Ti-Zn compound TiZn6 [R-3m], neutral zinc vacancy (next to 1 Ti and 10 Zn), periodic cell with 28 atoms by DFT (LDA) => DOS near EF (about ±0.4 eV) 0.435 states/eV per atom
V-Ti-Ga compound V2TiGa2 [P4/mbm] by HSE12s => DOS near EF (about ±0.4 eV) 0.657 states/eV per atom
D019 WIr3 [P63/mmc] by PBEsol+SOC => DOS near EF (about ±0.4 eV) 0.599 states/eV per atom
Sc8InS4 (scandium indium sulfide) [I4/m] by DFT (r2SCAN) => DOS near EF (about ±0.4 eV) 0.601 states/eV per atom
In-Sn compound InSn [Pmmn] by DFT (r2SCAN) => DOS near EF (about ±0.4 eV) 0.459 states/eV per atom
Co-Sn compound Co3Sn7 [Im-3m] by HSE12 => DOS near EF (about ±0.4 eV) 0.253 states/eV per atom
Ga2AlN2As [Imm2] by hybrid DFT (HSE06) => DOS near EF (about ±0.4 eV) 0.053 states/eV per atom
Ca-Pd-Au compound CaPd3Au2 [P6/mmm], cadmium-for-calcium substitution, 1/6 substitution by rev-vdW-DF2 => DOS near EF (about ±0.4 eV) 0.602 states/eV per atom